Ni4MnCu3 (I4/mmm) | GGA-PBEsol | largest on-site spin moment: 3.249 μB